r2SCAN meta-GGA predicts that Fe6PtInN in I-4m2 (remark: the magnetic order is undecided) has a net magnetization of 0.00 μB/atom.
r2SCAN+rVV10 predicts that ordered In0.5Ga0.5Sb in Pmc21 has a net magnetization of 0.00 μB/atom.
r2SCAN meta-GGA predicts that Co1 Ni4 Y1 in Cmmm has a net magnetization of 0.55 μB/atom.
r2SCAN meta-GGA gives SrNiGa2Ge in I4mm a net magnetization of 0.00 μB/atom.
HSE06 hybrid DFT gives Mo1 O6 Po1 Zn1 in P21212 a net magnetization of 0.00 μB/atom.
r2SCANh gives Cu1 In1 S6 Zr2 in P-1 a net magnetization of 0.00 μB/atom.
HSE06 hybrid DFT predicts that Lu3GeV8O24 in P1 has a net magnetization of 0.00 μB/atom.
HSEsol gives Ba2 O3 in I41/amd a net magnetization of 0.00 μB/atom.
r2SCAN+rVV10 gives NbSe2I2 in C2/m a net magnetization of 0.00 μB/atom.
r2SCAN meta-GGA gives B10 F2 Li5 V4 in R-3m a net magnetization of 0.00 μB/atom.
r2SCAN meta-GGA predicts that Mg5Tl2In12Si5As4P20 in I-42m has a net magnetization of 0.00 μB/atom.
r2SCAN+rVV10 gives Cl24 H88 O40 Sn3 Xe1 in P-1 (remark: the magnetic order is undecided) a net magnetization of 0.01 μB/atom.
r2SCAN meta-GGA predicts that K3LaF6 in P21/c has a net magnetization of 0.00 μB/atom.
r2SCAN meta-GGA predicts that Li8BaPt4 in I4/mmm has a net magnetization of 0.00 μB/atom.
r2SCAN meta-GGA predicts that Al7 B1 N8 in Cm has a net magnetization of 0.00 μB/atom.
r2SCAN meta-GGA gives K1 O4 Y1 Zr1 in Pbcm a net magnetization of 0.00 μB/atom.
r2SCAN meta-GGA gives Be15 Co8 Ti6 in Fm-3m a net magnetization of 0.16 μB/atom.
r2SCAN meta-GGA predicts that Ge1 K1 Na1 O5 Ti1 in P1 has a net magnetization of 0.00 μB/atom.
r2SCAN meta-GGA predicts that K1 N3 Zr2 in P-3m1 has a net magnetization of 0.00 μB/atom.
r2SCAN meta-GGA gives Bi3 Pd1 in Ccce a net magnetization of 0.00 μB/atom.
rev-vdW-DF2 gives As1 Na1 Pt1 S2 in Cmc21 a net magnetization of 0.00 μB/atom.
r2SCAN+rVV10 gives Mg2 Sn1 Te3 in P63/mmc a net magnetization of 0.00 μB/atom.
r2SCAN meta-GGA gives Ta2Ni21B6 in Fm-3m a net magnetization of 0.00 μB/atom.
r2SCAN+rVV10 gives Os1 S1 Se1 in P213 a net magnetization of 0.00 μB/atom.
r2SCAN meta-GGA predicts that hafnium monosilicide in I41/amd has a net magnetization of 0.00 μB/atom.
r2SCAN+rVV10 gives potassium nitrate in P4332 a net magnetization of 0.00 μB/atom.
r2SCAN+rVV10 gives Cs1 Pd1 Rh1 Sb2 in I-4m2 a net magnetization of 0.00 μB/atom.
r2SCAN meta-GGA gives B2 Fe1 Ni1 in Pmmn a net magnetization of 0.00 μB/atom.
r2SCAN meta-GGA predicts that C54 titanium digermanide has a net magnetization of 0.00 μB/atom.
r2SCAN meta-GGA predicts that Pt1 Ta4 Zn2 in P6/mmm has a net magnetization of 0.00 μB/atom.
r2SCAN+rVV10 gives Ba3 Cs1 Si4 in Pmmn a net magnetization of 0.00 μB/atom.
HSE06+D3 gives lanthanum titanium oxynitride in P212121 a net magnetization of 0.00 μB/atom.